Calculated properties

formula & symmetry & system & theory & result \\
\hline
LiFeAs2O7 & C2 & on the lattice of LiScAs2O7 & vdW-DF-C09 & magnetic moment 0.45 μB/atom \\
orthorhombic Al$_2$AsSbO$_8$ & P222 & - & PBE+D3(BJ) & volume 15.2 Å³/atom \\